{"formula": "zinc-blende ZnS(110), with one H2S for each top Zn, a third of them split into SH and H", "case": "reaction S-H* + InMe3 → S-InMe2* + CH4 (first ligand exchange), 1.22 nm² cell", "xc": "rev-vdW-DF2//r²SCAN+rVV10", "remark": "not checked against measurements", "adsorption energy before reaction (negative if bound) [eV]": -0.73, "reaction energy (from the separated reactants to the separated products) [eV]": -2.45, "reaction energy (from the separated reactants to the adsorbed products, before desorption) [eV]": -2.63, "desorption energy of the gaseous product [eV]": 0.18}
{"formula": "β-Si3N4(0001) (NH2: 6.0 nm⁻², NH: 6.0 nm⁻²)", "case": "etch step (*N)SiF3 + H2S(g) → *NH + SiF3(SH)(g) (H2S breaking the last Si-N back bond; once the site has reacted with 2 HF; the site also has a dative bond), 1.50 nm² slab model", "xc": "rev-vdW-DF2//r²SCAN+rVV10", "remark": "not checked against measurements; the reference surface relaxed to a lower form", "adsorption energy before reaction (negative if bound) [eV]": -0.33}
{"formula": "Ge(111) with a monolayer of H (one on each outermost Ge atom)", "case": "etch step Cl2(g) → Cl (on a further Ge) + Cl (on the site's neighbour Ge), with the surface's Ge-Ge and Ge-Ge parted, and Ge-H formed (the first reaction of Cl2 near the Ge-Ge back bond of (*Ge)3GeH), 1.25 nm² slab model", "xc": "HSE06-D3(BJ)//r²SCAN+rVV10", "remark": "not checked against measurements", "adsorption energy before reaction (negative if bound) [eV]": -0.26, "reaction energy (from the separated reactants to the product) [eV]": -0.91}
{"formula": "α-cristobalite SiO2(101) slab with 4.9 single Si–OH groups per square nanometer of surface", "case": "reaction O-SiH2(NEt2)* + H2O2 → O-SiH2(OOH)* + HNEt2 (co-reactant's ligand exchange; following O-H* + SiH2(NEt2)2 → O-SiH2(NEt2)* + HNEt2; the grafted Si is bonded to one O of the surface), lateral cell size 1.63 nm²", "xc": "HSE06-D3(BJ)//r²SCAN+rVV10 with a ωB97M-V cluster correction", "remark": "not checked against measurements", "adsorption energy before reaction (negative if bound) [eV]": -0.63}
{"formula": "H-terminated Si(111)", "case": "reaction GeCl4(g) + H* → GeCl3* + HCl(g) (exchange with a surface group; the two bonds swap partners) at a surface Si atom, lateral cell area of 1.15 nm²", "xc": "HSE06-D3(BJ)//r²SCAN+rVV10 with a CCSD(T) cluster correction", "remark": "not checked against measurements", "adsorption energy before reaction (negative if bound) [eV]": -0.39, "reaction energy (from the separated reactants to the separated products) [eV]": -0.32, "reaction energy (from the separated reactants to the adsorbed products, before desorption) [eV]": -0.55, "desorption energy of the gaseous product [eV]": 0.23}
{"formula": "Si0.5Ge0.5(100) terminated by Si(OH)–Ge(H) dimers, on alternate sides of the row", "case": "etch step (*GeH)(*Si)2Si(OH) + HF(g) → (*Si)2SiF(OH) + *GeH2 (HF breaking the Si-Ge dimer bond), Si site with starting neighbours O 1.66 Å, Si 2.35 Å, Si 2.37 Å, Ge 2.47 Å, cell area 1.22 nm²", "xc": "ωB97M-V//r²SCAN+rVV10", "remark": "not checked against measurements; one random arrangement of the alloy", "adsorption energy before reaction (negative if bound) [eV]": -0.65, "reaction energy (from the separated reactants to the product) [eV]": -1.61}
{"formula": "MgF2(110)", "case": "ligand transfer F* + AlCl2(CH3) → Cl* + AlFCl(CH3), which hands Cl to a top Mg atom (originally bonded to 5 F), 1.58 nm² cell", "xc": "RPBE//r²SCAN+rVV10", "remark": "not checked against measurements", "adsorption energy before reaction (negative if bound) [eV]": -0.80}
{"formula": "F-terminated α-Al2O3(0001) (10.2 F/nm²)", "case": "ligand transfer F* + TiCl4 → Cl* + TiFCl3, which hands Cl to a top Al atom (originally bonded to 2 O and 2 F; already with 2 Cl in place of as many F), A = 1.37 nm² per surface cell", "xc": "rev-vdW-DF2//r²SCAN+rVV10", "remark": "not checked against measurements; the starting surface has a lower form", "adsorption energy before reaction (negative if bound) [eV]": -0.64}
{"formula": "hydroxylated HfO2 (monoclinic) (-111), 2.3 terminal + 2.3 bridging OH/nm^2", "case": "reaction O-AlMeCl* + H2O → O-AlCl(OH)* + CH4 (co-reactant's ligand exchange; following O-H* + AlMe2Cl → O-AlMeCl* + CH4; the grafted Al is bonded to one O and one OH of the surface), lateral cell area of 1.31 nm²", "xc": "ωB97M-V//r²SCAN+rVV10", "remark": "not checked against measurements", "adsorption energy before reaction (negative if bound) [eV]": -1.43, "reaction energy (from the separated reactants to the separated products) [eV]": -1.38, "reaction energy (from the separated reactants to the separated products, at the best site found) [eV]": -1.82, "reaction energy (from the separated reactants to the adsorbed products, before desorption) [eV]": -1.70, "desorption energy of the gaseous product [eV]": 0.32}
{"formula": "clean silicon (001) surface with a 2×1 reconstruction", "case": "reaction SiH2Cl2(g) → SiHCl2* + H* (dissociative adsorption; SiHCl2 goes to the Sb atom and H to the Si atom) at the two atoms of one dimer (bare Si and bare Sb), lateral cell area of 2.36 nm²", "xc": "rev-vdW-DF2//r²SCAN+rVV10", "remark": "not checked against measurements; a bare dimer is flat rather than buckled in some state", "adsorption energy before reaction (negative if bound) [eV]": -0.49, "reaction energy (from the separated reactants to the product, at the best site found) [eV]": -0.75}
{"formula": "hydroxylated monoclinic ZrO2(001) surface bearing 7.5 bridging OH per nm²", "case": "reaction O-Zr(C5H5)(NMe2)2* + H2O → O-Zr(C5H5)(NMe2)(OH)* + HNMe2 (co-reactant's ligand exchange; following O-H* + ZrCp(NMe2)3 → O-Zr(C5H5)(NMe2)2* + HNMe2; the grafted Zr is bonded to two O and one OH of the surface), lateral cell size 1.07 nm²", "xc": "RPBE//r²SCAN+rVV10", "remark": "not checked against measurements", "adsorption energy before reaction (negative if bound) [eV]": -0.19, "reaction energy (from the separated reactants to the separated products) [eV]": -1.44, "reaction energy (from the separated reactants to the separated products, at the best site found) [eV]": -2.01, "reaction energy (from the separated reactants to the adsorbed products, before desorption) [eV]": -0.62, "desorption energy of the gaseous product [eV]": -0.82}
{"formula": "ZrF4 (β polymorph), (100) surface", "case": "ligand transfer F* + SiFCl3 → Cl* + SiF2Cl2, which hands Cl to a top Zr atom (originally bonded to 6 F), A = 1.54 nm² per surface cell", "xc": "r²SCAN+rVV10", "remark": "not checked against measurements", "adsorption energy before reaction (negative if bound) [eV]": -0.74, "reaction energy (from the separated reactants to the adsorbed products, before desorption) [eV]": -0.67, "reaction energy (from the separated reactants to the separated products, in the surface's lowest form found) [eV]": -0.30}